Calculated properties

compound & case & functional & remark & iodine 3d5/2 electron binding energy below the Fermi level after calibration against a single experimental peak [eV] \\
\hline
bare Ru(0001) & I atom (bonded to 3 Ru of the surface) of reacted TiI4 (split into I3Ti (on Ru) and I (on Ru)), coverage 0.99 per nm² & RPBE ΔSCF on r2SCAN+rVV10 geometries & its lab check passed, but had no case like this; other products may be lower & 620.07 \\